DFT results

Cl hopping along the Ir/TiN coincidence interface (Ir(111) ∥ TiN(111), Ti-terminated), surface cell ratio 16:13, misorientation 13.9°, ε1 = 0.8% and ε2 = 0.8% in TiN | RPBE (remark: the same calculation in r2SCAN missed its lab check; an idealized interface) | segregation energy relative to the most stable site in bulk Ir (negative = favourable): -2.08 eV
migration of N along a Σ3 [1-10](111) symmetric tilt grain boundary in fcc-Ir | RPBE (remark: the same calculation in r2SCAN missed its lab check) | segregation energy relative to the most stable site in bulk Ir (negative = favourable): -0.07 eV